Computed values

hybrid DFT (HSE06) run on tetragonal TiTa2NbC4 (titanium tantalum niobium carbide) (space group P4/mmm, tetragonal) (remark: doubtful: it includes the strain energy of another functional's geometry) finished: E_f = -0.8 eV atom⁻¹
rVV10 run on orthorhombic BiSbTe3 (space group Pmn21, orthorhombic), 2D sheet, number of layers: 1 finished: cleavage energy E_cl = 0.4 J/m²